Compound & Space group & Method & Refractive index along the a axis at 589 nm & Refractive index at 589 nm for light polarized along b & nc(589 nm) \\
\hline
AgSCl5 & Imma & r2SCAN+rVV10 shifted to the HSE06 gap & 2.66 & 3.60 & 2.59 \\